First-principles data

As2 Nb3 P2 Ta1 (space group Cm); PET-OMat-S (machine-learned potential); lowest optical phonon at the zone centre (negative if imaginary) 119.7 cm⁻¹